Calculated properties

Formula  Symmetry  Case  Functional  Remark  Result
TiTaRh5Pt  Pmm2  -  DFT (PBEsol)  without LO-TO splitting  highest Γ-point phonon frequency 245 cm^-1
CsRbMnF5  Pmmm  -  r2SCAN meta-GGA  -  formation energy per atom -3.04 eV per atom
Zr2Si  I4/mcm  -2.4% [110] uniaxial strain  HSE06 hybrid DFT  -  near-Fermi-level density of states (DOS, window half-width ≈ 0.2 eV) 0.299 states/eV per atom
B3N2As  R32  -  GFN1-xTB (tight binding)  doubtful: it relaxed to a cell whose proportions differ from the given one's by over 8%  V/N 12.0 Å3/atom